First-principles data

Crystal & Symmetry & Functional & Calculated band gap [eV] \\
\hline
GeSc$_2$Se$_4$ & I$\bar{4}$m2, #119 & DFT-LDA & 0.28 \\